{"formula": "In2N7Sc2Y3", "sg": "I4/mmm", "xc": "DFT-HSE06", "computed smallest direct gap [eV]": 1.359}
{"formula": "Ir5Ni2RhZr8", "sg": "Cm", "xc": "DFT-PBEsol", "formation energy [eV/atom]": -0.76}